Compound; Space group; Case; Theory; Result; experiment
Zr2NbMoC4; No. 187; -; DFT-r2SCAN; formation energy from the elements -0.68 eV atom⁻¹; -
HfNiP; No. 62; -; DFT-r2SCAN; V/N 13.7 Å³ per atom; -
CaPbCl4; P4/mmm; -; G₀W₀@r2SCAN (with r2SCAN's spin-orbit coupling added); "calculated G0W0+SOC direct band gap 5.63 eV; calculated G0W0+SOC direct–fundamental gap difference 0.80 eV"; -
CaIr2Ge2; No. 139; -; r2SCAN+rVV10; V/N 17.7 Å³ per atom; -
CaZn2Ga2; No. 139; -; DFT-PBEsol; V/N 18.4 Å³ per atom; -
ScMgAu3; No. 107; -; DFT-r2SCAN; ρ(300 K) for 8 nm × 8 nm wire from r2SCAN 20.1 uOhm cm; -
Ac2MgO4; No. 64; -; PBEsol, averaged at 300 K; mean hole effective mass m_h* 1.75 m_0; -
InAlS3; No. 36; -; r2SCAN+rVV10; V/N 22.3 Å³ per atom; -
Li2Ga2Te3S; No. 5; -; DFT-HSE06; "calculated E_g (direct) 2.75 eV; calculated E_gap with SO coupling 2.55 eV"; -
KInGe2O6; C2/c; -; DFT-r2SCAN; calculated E_g (direct) 3.34 eV; -
Be3WN4; No. 186; -; DFT-r2SCAN; magnetic moment 0.00 μB per atom; -
Li2Si2O5; No. 60; -; DFT-r2SCAN; "mass per unit volume 2.51 g/cm³; E_compound − E_competing phases 2 meV/atom; atomization energy per atom 5.80 eV atom⁻¹"; Li2Si2O5 (amorphous): density 2.347 g/cm³
SrMg5Sb2As2; No. 164; carriers: electrons; HSE06 with spin-orbit coupling where it matters; electron effective mass m* 0.33 m_0; -
CaSc2S4; No. 11; -; DFT-r2SCAN; formation energy from the elements -2.23 eV atom⁻¹; -
Rb2PdSe2; No. 71; -; DD-r2SCANH with spin-orbit coupling; calculated band gap 2.22 eV; -
CsK2As7P4; No. 1; -; r2SCAN+rVV10; "mass per unit volume 3.39 g/cm³; E_compound − E_competing phases 43 meV/atom; atomization energy per atom 3.05 eV atom⁻¹"; -